First-principles data

DFT-LDA gives a (112̄0)-oriented surface of HfInSe₂ (space group R3m) (7.2 Å thin film) a work function φ of 4.32 eV. GGA-PBEsol predicts that the (100) surface of Ba2CaReO6 (space group I4/m) (8.8 Å film) has a work function φ of 2.92 eV. r²SCAN+D3(BJ)-ATM gives the (010) surface of Ti2Ta4Nb (space group P-1) (18.3 Å film) a work function φ of 4.04 eV. GAM predicts that a (100)-oriented surface of CaCuAl (space group Pnma) (7.0 Å thin film) has a work function φ of 3.54 eV. HSE predicts that a (100)-oriented surface of VO (space group P4/nmm) (4.2 Å thin film) has a work function φ of 3.40 eV. r²SCAN gives a (101̄0)-oriented surface of MoPd₅ (space group P6̄2m) (4.1 Å thin film) a work function φ of 4.90 eV. DFT-LDA predicts that a (100)-oriented surface of Ti₄Nb₄Zn (space group I4/mmm) (18.7 Å thin film) has a work function φ of 3.14 eV. GGA-PBEsol predicts that substitutional As on the Te site (2-fold site) in a sheet of GeTe (1 of 16 replaced) has a work function φ of 4.59 eV. GGA-PBEsol predicts that a (110)-oriented surface of Pd₂B (space group Pnnm) (6.9 Å thin film) has a work function φ of 4.51 eV. v2-sregTM gives a (112̄0)-oriented surface of Nb₂CN (space group P6̄m2) (4.5 Å thin film) a work function φ of 4.03 eV. HSE gives the (100) surface of Ti2Co2In (space group P4/mbm) (10.5 Å film) a work function φ of 3.61 eV. DFT-LDA predicts that a (112̄0)-oriented surface of VZrCN (space group R3̄m) (7.7 Å thin film) has a work function φ of 3.56 eV. GGA-PBEsol gives a (100)-oriented surface of Zr₂NbSi₂ (space group P4/mbm) (10.3 Å thin film) a work function φ of 3.81 eV. r²SCAN predicts that the (110) surface of Sc4FeAl3 (space group P4/mmm) (4.5 Å film) has a work function φ of 3.10 eV. TM gives a (010)-oriented surface of PdNiTe (space group Pnma) (5.6 Å thin film) a work function φ of 4.63 eV. GGA-PBEsol predicts that a (110)-oriented surface of K₂NaZnF₆ (space group Fm3̄m) (11.7 Å thin film) has a work function φ of 7.53 eV.